crystal & space group & system & method & remark & result \\
\hline
MnCo$_{3}$PbGe$_{3}$ & R3, No. 146 & - & MACE-MPA-0 (machine-learned potential) & - & frequency of the lowest Γ-point optical mode (negative values denote imaginary frequencies) 79.19 cm⁻¹ \\
Li2MnV3O8 & R3m & -1.5% uniaxial strain along [0001] & PET-OMat-S (machine-learned potential) & - & average volume per atom 10.7 Å³ per atom \\
PbMoCSn & P3m1, No. 156 & - & PET-OMat-S (machine-learned potential) & without LO-TO splitting & highest phonon wavenumber at q = 0 (without LO–TO splitting) 762 cm⁻¹ \\
Ba2ZrGeO6 & Amm2 & on the lattice of Pb2ZrGeO6 & LDA & - & direction-averaged hole mass m$_{h}$ (harmonic mean) 1.732 m_0 \\